C10H4AgN2S8 in Pnnm; r2SCAN+rVV10; bare plasma frequency ω_pl 0.81 eV; r.m.s. Fermi speed 2.28 ×10⁵ m/s; bulk resistivity × electron mean free path 169 ×10⁻¹⁶ Ω m²; smallest intraband plasma frequency 0.12 eV; maximum Drude plasma frequency 1.38 eV; ρλ along the most favorable axis 58.6 ×10⁻¹⁶ Ω m²
MnPd5Sn3 in P63/mcm, #193; r²SCAN; bare plasma frequency ω_pl 4.10 eV; r.m.s. Fermi speed 6.34 ×10⁵ m/s; bulk resistivity × electron mean free path 19.8 ×10⁻¹⁶ Ω m²; smallest intraband plasma frequency 3.90 eV; maximum Drude plasma frequency 4.47 eV; ρλ along the most favorable axis 15.3 ×10⁻¹⁶ Ω m²
Ca2Mg3Ir2Ga in Cm, #8; r²SCAN; bare plasma frequency ω_pl 3.53 eV; r.m.s. Fermi speed 4.46 ×10⁵ m/s; bulk resistivity × electron mean free path 19.5 ×10⁻¹⁶ Ω m²; smallest intraband plasma frequency 2.76 eV; maximum Drude plasma frequency 4.05 eV; ρλ along the most favorable axis 14.1 ×10⁻¹⁶ Ω m²
La2MgNi2Al3 in Cm; r²SCAN; bare plasma frequency ω_pl 3.34 eV; r.m.s. Fermi speed 3.30 ×10⁵ m/s; bulk resistivity × electron mean free path 16.0 ×10⁻¹⁶ Ω m²; smallest intraband plasma frequency 2.59 eV; maximum Drude plasma frequency 3.76 eV; ρλ along the most favorable axis 12.2 ×10⁻¹⁶ Ω m²
Zr3RuCu2 in P-3m1, #164; r²SCAN; bare plasma frequency ω_pl 4.03 eV; r.m.s. Fermi speed 3.82 ×10⁵ m/s; bulk resistivity × electron mean free path 12.5 ×10⁻¹⁶ Ω m²; smallest intraband plasma frequency 3.88 eV; maximum Drude plasma frequency 4.32 eV; ρλ along the most favorable axis 10.4 ×10⁻¹⁶ Ω m²
Ca8AgN4 in I4/m, #87; r²SCAN; bare plasma frequency ω_pl 1.72 eV; r.m.s. Fermi speed 3.25 ×10⁵ m/s; bulk resistivity × electron mean free path 56.1 ×10⁻¹⁶ Ω m²; smallest intraband plasma frequency 0.69 eV; maximum Drude plasma frequency 2.81 eV; ρλ along the most favorable axis 20.9 ×10⁻¹⁶ Ω m²
TaMoGa in I4mm, #107; r²SCAN; bare plasma frequency ω_pl 2.86 eV; r.m.s. Fermi speed 3.99 ×10⁵ m/s; bulk resistivity × electron mean free path 26.5 ×10⁻¹⁶ Ω m²; smallest intraband plasma frequency 2.65 eV; maximum Drude plasma frequency 3.26 eV; ρλ along the most favorable axis 20.5 ×10⁻¹⁶ Ω m²
Pd8Bi2As in P4/mmm; r²SCAN; bare plasma frequency ω_pl 3.46 eV; r.m.s. Fermi speed 3.42 ×10⁵ m/s; bulk resistivity × electron mean free path 16.6 ×10⁻¹⁶ Ω m²; smallest intraband plasma frequency 2.61 eV; maximum Drude plasma frequency 3.81 eV; ρλ along the most favorable axis 13.5 ×10⁻¹⁶ Ω m²
La3RuGa3Ge2 in P-62m, #189; r²SCAN; bare plasma frequency ω_pl 2.48 eV; r.m.s. Fermi speed 3.40 ×10⁵ m/s; bulk resistivity × electron mean free path 29.2 ×10⁻¹⁶ Ω m²; smallest intraband plasma frequency 2.26 eV; maximum Drude plasma frequency 2.87 eV; ρλ along the most favorable axis 20.3 ×10⁻¹⁶ Ω m²
Pt2Ag6Au in C2/m; r²SCAN; bare plasma frequency ω_pl 6.06 eV; r.m.s. Fermi speed 9.25 ×10⁵ m/s; bulk resistivity × electron mean free path 13.3 ×10⁻¹⁶ Ω m²; smallest intraband plasma frequency 5.65 eV; maximum Drude plasma frequency 6.31 eV; ρλ along the most favorable axis 12.3 ×10⁻¹⁶ Ω m²
EuAl in Pmmn, #59; r²SCAN; bare plasma frequency ω_pl 1.65 eV; r.m.s. Fermi speed 1.95 ×10⁵ m/s; bulk resistivity × electron mean free path 40.1 ×10⁻¹⁶ Ω m²; smallest intraband plasma frequency 1.47 eV; maximum Drude plasma frequency 1.93 eV; ρλ along the most favorable axis 26.6 ×10⁻¹⁶ Ω m²
HfCr2 in Fd-3m; r²SCAN; bare plasma frequency ω_pl 1.79 eV; r.m.s. Fermi speed 2.19 ×10⁵ m/s; bulk resistivity × electron mean free path 35.8 ×10⁻¹⁶ Ω m²
Pd5AuSn4 in Immm, #71; r²SCAN; bare plasma frequency ω_pl 5.38 eV; r.m.s. Fermi speed 7.79 ×10⁵ m/s; bulk resistivity × electron mean free path 14.0 ×10⁻¹⁶ Ω m²; smallest intraband plasma frequency 4.29 eV; maximum Drude plasma frequency 6.27 eV; ρλ along the most favorable axis 10.6 ×10⁻¹⁶ Ω m²
Ca2Zn3Bi4 in Cmce; r2SCAN+rVV10; bare plasma frequency ω_pl 3.09 eV; r.m.s. Fermi speed 5.47 ×10⁵ m/s; bulk resistivity × electron mean free path 33.5 ×10⁻¹⁶ Ω m²; smallest intraband plasma frequency 1.64 eV; maximum Drude plasma frequency 4.49 eV; ρλ along the most favorable axis 18.0 ×10⁻¹⁶ Ω m²
ThAu2Hg in Fm-3m, #225; r²SCAN; bare plasma frequency ω_pl 6.15 eV; r.m.s. Fermi speed 8.00 ×10⁵ m/s; bulk resistivity × electron mean free path 10.9 ×10⁻¹⁶ Ω m²
PtIr5S8 in F-43m, #216; r²SCAN; bare plasma frequency ω_pl 2.91 eV; r.m.s. Fermi speed 3.03 ×10⁵ m/s; bulk resistivity × electron mean free path 19.4 ×10⁻¹⁶ Ω m²
Fe15Si in Pm-3m, #221; r²SCAN; bare plasma frequency ω_pl 4.56 eV; r.m.s. Fermi speed 4.26 ×10⁵ m/s; bulk resistivity × electron mean free path 11.8 ×10⁻¹⁶ Ω m²; current spin polarization 47 %
TiCoB in Pnma, #62; r²SCAN; bare plasma frequency ω_pl 2.97 eV; r.m.s. Fermi speed 2.56 ×10⁵ m/s; bulk resistivity × electron mean free path 14.8 ×10⁻¹⁶ Ω m²; smallest intraband plasma frequency 2.71 eV; maximum Drude plasma frequency 3.33 eV; ρλ along the most favorable axis 12.1 ×10⁻¹⁶ Ω m²
CsAgCmSe3 in Cmcm, #63; r2SCAN+rVV10; bare plasma frequency ω_pl 1.53 eV; r.m.s. Fermi speed 2.09 ×10⁵ m/s; bulk resistivity × electron mean free path 52.1 ×10⁻¹⁶ Ω m²; smallest intraband plasma frequency 0.52 eV; maximum Drude plasma frequency 2.06 eV; ρλ along the most favorable axis 29.5 ×10⁻¹⁶ Ω m²
Hf4SiC2P in P-6m2, #187; r²SCAN; bare plasma frequency ω_pl 3.39 eV; r.m.s. Fermi speed 4.55 ×10⁵ m/s; bulk resistivity × electron mean free path 20.9 ×10⁻¹⁶ Ω m²; smallest intraband plasma frequency 1.99 eV; maximum Drude plasma frequency 3.91 eV; ρλ along the most favorable axis 16.4 ×10⁻¹⁶ Ω m²
Mn4Co5Zn in P4/mmm, #123; r²SCAN; bare plasma frequency ω_pl 3.07 eV; r.m.s. Fermi speed 2.34 ×10⁵ m/s; bulk resistivity × electron mean free path 14.2 ×10⁻¹⁶ Ω m²; smallest intraband plasma frequency 0.75 eV; maximum Drude plasma frequency 3.72 eV; ρλ along the most favorable axis 9.66 ×10⁻¹⁶ Ω m²
Sr5PtAg2 in C2/c; r²SCAN; bare plasma frequency ω_pl 2.11 eV; r.m.s. Fermi speed 3.36 ×10⁵ m/s; bulk resistivity × electron mean free path 39.4 ×10⁻¹⁶ Ω m²; smallest intraband plasma frequency 1.95 eV; maximum Drude plasma frequency 2.20 eV; ρλ along the most favorable axis 37.4 ×10⁻¹⁶ Ω m²
Ca2ZrPt4Ga3 in P-4m2, #115; r²SCAN; bare plasma frequency ω_pl 2.80 eV; r.m.s. Fermi speed 3.43 ×10⁵ m/s; bulk resistivity × electron mean free path 22.9 ×10⁻¹⁶ Ω m²; smallest intraband plasma frequency 1.82 eV; maximum Drude plasma frequency 3.18 eV; ρλ along the most favorable axis 17.5 ×10⁻¹⁶ Ω m²
La4SnSbTe2 in P2/m, #10; r2SCAN+rVV10; bare plasma frequency ω_pl 3.03 eV; r.m.s. Fermi speed 6.31 ×10⁵ m/s; bulk resistivity × electron mean free path 33.9 ×10⁻¹⁶ Ω m²; smallest intraband plasma frequency 3.01 eV; maximum Drude plasma frequency 3.04 eV; ρλ along the most favorable axis 33.4 ×10⁻¹⁶ Ω m²
PdAu2 in I4/mmm, #139; r²SCAN; bare plasma frequency ω_pl 6.99 eV; r.m.s. Fermi speed 9.08 ×10⁵ m/s; bulk resistivity × electron mean free path 9.94 ×10⁻¹⁶ Ω m²; smallest intraband plasma frequency 6.96 eV; maximum Drude plasma frequency 7.07 eV; ρλ along the most favorable axis 9.43 ×10⁻¹⁶ Ω m²
PuPtHg in Cmcm, #63; r²SCAN; bare plasma frequency ω_pl 3.02 eV; r.m.s. Fermi speed 3.55 ×10⁵ m/s; bulk resistivity × electron mean free path 21.6 ×10⁻¹⁶ Ω m²; smallest intraband plasma frequency 2.65 eV; maximum Drude plasma frequency 3.31 eV; ρλ along the most favorable axis 19.0 ×10⁻¹⁶ Ω m²
Dy3Tl5 in Cmcm, #63; r²SCAN; bare plasma frequency ω_pl 3.16 eV; r.m.s. Fermi speed 4.71 ×10⁵ m/s; bulk resistivity × electron mean free path 24.7 ×10⁻¹⁶ Ω m²; smallest intraband plasma frequency 3.00 eV; maximum Drude plasma frequency 3.34 eV; ρλ along the most favorable axis 23.0 ×10⁻¹⁶ Ω m²
LiMgTl in P63/mmc, #194; r²SCAN; bare plasma frequency ω_pl 6.49 eV; r.m.s. Fermi speed 10.0 ×10⁵ m/s; bulk resistivity × electron mean free path 12.2 ×10⁻¹⁶ Ω m²; smallest intraband plasma frequency 6.42 eV; maximum Drude plasma frequency 6.62 eV; ρλ along the most favorable axis 11.8 ×10⁻¹⁶ Ω m²
Ti2Ta2VB6 in Cmmm, #65; r²SCAN; bare plasma frequency ω_pl 3.45 eV; r.m.s. Fermi speed 4.83 ×10⁵ m/s; bulk resistivity × electron mean free path 21.2 ×10⁻¹⁶ Ω m²; smallest intraband plasma frequency 2.52 eV; maximum Drude plasma frequency 4.11 eV; ρλ along the most favorable axis 15.7 ×10⁻¹⁶ Ω m²
La4PSe3 in Cmmm, #65; r2SCAN+rVV10; bare plasma frequency ω_pl 3.75 eV; r.m.s. Fermi speed 5.74 ×10⁵ m/s; bulk resistivity × electron mean free path 21.1 ×10⁻¹⁶ Ω m²; smallest intraband plasma frequency 3.53 eV; maximum Drude plasma frequency 3.96 eV; ρλ along the most favorable axis 19.7 ×10⁻¹⁶ Ω m²
ZrNiAs in P63/mmc, #194; r²SCAN; bare plasma frequency ω_pl 3.80 eV; r.m.s. Fermi speed 3.39 ×10⁵ m/s; bulk resistivity × electron mean free path 13.3 ×10⁻¹⁶ Ω m²; smallest intraband plasma frequency 3.48 eV; maximum Drude plasma frequency 4.37 eV; ρλ along the most favorable axis 11.2 ×10⁻¹⁶ Ω m²
CaLa2Mg6 in P6/mmm, #191; r²SCAN; bare plasma frequency ω_pl 3.52 eV; r.m.s. Fermi speed 4.40 ×10⁵ m/s; bulk resistivity × electron mean free path 18.5 ×10⁻¹⁶ Ω m²; smallest intraband plasma frequency 3.07 eV; maximum Drude plasma frequency 4.29 eV; ρλ along the most favorable axis 12.4 ×10⁻¹⁶ Ω m²